InGaZnO4 with an amorphous structure, O atom (bonded to 2 Ga and 1 Zn; 3.16 Å from the defect) at an O vacancy (charge +2; the missing O was bonded to 1 Ga and 2 Zn; nearest metals Zn at 2.6 Å, Zn at 2.8 Å, Zn at 2.9 Å, Ga at 2.9 Å and Ga at 3.5 Å); r²SCAN (remark: such values missed their lab check; a learned potential made the glass); C_Q(¹⁷O) 5.89 MHz; EFG asymmetry parameter η 0.44
amorphous In-Ga-Zn oxide (In:Ga:Zn = 1:1:2), O atom (bonded to 1 In, 1 Ga and 2 Zn at 1.85 to 2.21 Å), defect-free, quenched sample 1; LAK on r2SCAN geometries (remark: such values missed their lab check; a learned potential made the glass); C_Q(¹⁷O) 3.38 MHz
amorphous In-Zn oxide (In:Zn = 2:1), O atom (bonded to 4 In at 2.16 to 2.41 Å), defect-free, quenched sample 2; r2SCAN with semicore states (remark: such values missed their lab check; a learned potential made the glass; the sign means little, as η is near 1); C_Q(¹⁷O) 2.19 MHz
In-Ga-Zn oxide (amorphous, 2:1:2 metal atomic ratio), O atom (bonded to 2 In, 1 Ga and 1 Zn; 2.67 Å from the defect) at an O vacancy holding one H (charge -1; as H on metal; the missing O was bonded to 2 Ga and 1 Zn; nearest metals Zn at 1.7 Å, Ga at 1.8 Å, Ga at 2.6 Å, Zn at 2.9 Å and In at 3.2 Å); r²SCAN (remark: such values missed their lab check; a learned potential made the glass; it may ionize in a larger cell; metals trap two of the electrons, and in HSE06 such forms are almost never as stable as charge +1; includes a lasting rearrangement of the glass); C_Q(¹⁷O) 2.53 MHz; EFG asymmetry parameter η 0.85
In-Ga-Zn oxide (amorphous, 2:3:1 metal atomic ratio), O atom (bonded to 2 In and 2 Ga at 1.97 to 2.22 Å), pristine structure from quench run 2; HSE06 on r2SCAN geometries (remark: such values missed their lab check; a learned potential made the glass; the sign means little, as η is near 1); C_Q(¹⁷O) -2.36 MHz
In-Ga-Zn oxide (amorphous, 3:1:1 metal atomic ratio), O atom (bonded to 1 In and 2 Zn; 3.91 Å from the defect) at interstitial H (charge -1; as H on metal; nearest metals In at 1.8 Å, Ga at 1.9 Å, In at 2.8 Å, In at 3.0 Å and In at 3.2 Å); LAK on r2SCAN geometries (remark: such values missed their lab check; a learned potential made the glass; usually not the lowest form at this charge); C_Q(¹⁷O) 3.24 MHz
In-Ga-Zn oxide (amorphous, 1:2:1 metal atomic ratio), O atom (bonded to 3 In at 2.06 to 2.11 Å), pristine structure from quench run 1; HSE06 on r2SCAN geometries (remark: such values missed their lab check; a learned potential made the glass); C_Q(¹⁷O) 6.04 MHz
amorphous In-Ga oxide (In:Ga = 1:2), O atom (bonded to 4 Ga at 1.89 to 2.29 Å), defect-free, quenched sample 1; LAK on r2SCAN geometries (remark: such values missed their lab check; a learned potential made the glass); C_Q(¹⁷O) 2.77 MHz
amorphous Ga-Zn mixed oxide with a molar Ga-to-Zn ratio of 1:5, O atom (bonded to 1 Ga and 3 Zn at 1.86 to 2.14 Å), pristine structure from quench run 2; r²SCAN (remark: such values missed their lab check; a learned potential made the glass; the sign means little, as η is near 1); C_Q(¹⁷O) 2.95 MHz; EFG asymmetry parameter η 0.97
amorphous Ga2O3, O atom (bonded to 3 Ga; 3.94 Å from the defect) at interstitial H (charge +1; as a hydroxyl; nearest metals Ga at 2.5 Å, Ga at 2.6 Å, Ga at 2.9 Å, Ga at 3.0 Å and Ga at 3.3 Å); r²SCAN (remark: such values missed their lab check; a learned potential made the glass); C_Q(¹⁷O) 5.45 MHz; EFG asymmetry parameter η 0.33
amorphous In-Ga-Zn oxide (In:Ga:Zn = 10:1:1), O atom (bonded to 4 In; 2.66 Å from the defect) (the lower in coupling of 2 such) at an O vacancy holding one H (charge -1; as H on metal; the missing O was bonded to 4 In; nearest metals In at 1.7 Å, In at 1.9 Å, In at 2.2 Å, In at 3.1 Å and In at 3.7 Å); HSE06 on r2SCAN geometries (remark: such values missed their lab check; a learned potential made the glass; it may ionize in a larger cell; metals trap two of the electrons, and in HSE06 such forms are almost never as stable as charge +1; the sign means little, as η is near 1); C_Q(¹⁷O) -1.94 MHz
In-Ga-Zn oxide (amorphous, 4:2:3 metal atomic ratio), O atom (bonded to 3 In and 1 Zn; 3.10 Å from the defect) at an O vacancy holding one H (charge -1; as H on metal; the missing O was bonded to 1 In, 1 Ga and 2 Zn; nearest metals Zn at 1.6 Å, In at 2.0 Å, In at 2.2 Å, Zn at 2.3 Å and Ga at 3.0 Å); LAK on r2SCAN geometries (remark: such values missed their lab check; a learned potential made the glass; it may ionize in a larger cell; metals trap two of the electrons, and in HSE06 such forms are almost never as stable as charge +1); C_Q(¹⁷O) 2.59 MHz
amorphous Ga-Zn oxide (Ga:Zn = 2:1), O atom (bonded to 2 Ga and 2 Zn; 3.94 Å from the defect) at interstitial H (charge -1; as H on metal; nearest metals Ga at 1.6 Å, Ga at 2.1 Å, Ga at 2.9 Å, Zn at 3.1 Å and Zn at 3.2 Å); HSE06 on r2SCAN geometries (remark: such values missed their lab check; a learned potential made the glass; usually not the lowest form at this charge; includes a lasting rearrangement of the glass); C_Q(¹⁷O) -4.06 MHz
amorphous Ga-Zn oxide (Ga:Zn = 1:2), O atom (bonded to 1 Ga and 2 Zn; 3.28 Å from the defect) at an O vacancy holding two H (charge 0; as two H on metals; the missing O was bonded to 2 Ga and 1 Zn; nearest metals Ga at 1.8 Å, Zn at 2.0 Å, Zn at 2.5 Å, Zn at 2.6 Å and Zn at 3.5 Å); HSE06 on r2SCAN geometries (remark: such values missed their lab check; a learned potential made the glass; includes a lasting rearrangement of the glass); C_Q(¹⁷O) -4.31 MHz
amorphous In-Ga-Zn oxide (In:Ga:Zn = 2:2:1), O atom (bonded to 1 In, 2 Ga and 1 Zn; 3.21 Å from the defect) at interstitial H (charge -1; as a hydroxyl; nearest metals Ga at 2.4 Å, In at 2.6 Å, In at 2.7 Å, In at 3.2 Å and In at 3.2 Å); LAK on r2SCAN geometries (remark: such values missed their lab check; a learned potential made the glass; metals trap two of the electrons, and in HSE06 such forms are almost never as stable as charge +1; includes a lasting rearrangement of the glass); C_Q(¹⁷O) -2.86 MHz
amorphous In-Ga mixed oxide with a molar In-to-Ga ratio of 1:1, O atom (bonded to 4 In at 2.09 to 2.31 Å), pristine structure from quench run 3; r2SCAN with semicore states (remark: such values missed their lab check; a learned potential made the glass; the sign means little, as η is near 1); C_Q(¹⁷O) 3.05 MHz